First-principles data

| crystal | symmetry | theory | calculated band gap [eV] |
|---|---|---|---|
| ordered HgBe₂Se₀.₅Te₂.₅ | P3m1 | HSEsol | 0.70 |
| Pt6Al8Si | R-3 | HSE06 hybrid DFT | 0.00 |